At the r²SCAN level, the (010) face of Y2IrSi [Amm2] (8.3 Å thick layer) shows a work function of 3.51 eV.
According to r²SCAN, the point defect W_Ta (site 1 of 3) in a sheet of Ta5S8 (1-in-10 replacement) has a work function of 5.90 eV.